Calculated properties

Compound & Space group & System & Functional & Remark & Harmonic average of the effective mass of holes over crystal directions [m₀] \\
\hline
In2Al2B3N7 & Imm2 & - & r²SCAN+rVV10 & - & 0.729 \\
Pb4GaNbO8 & Cmmm & under 2 GPa & r²SCAN & - & 0.454 \\
CsNa2PO4 & I-42m & on the lattice of CsNa2VO4 & r²SCAN & doubtful & 2.604 \\
C8H12N4 & P-1 & ε_[001] = +2.4%, uniaxial & rVV10 & doubtful & 7.628 \\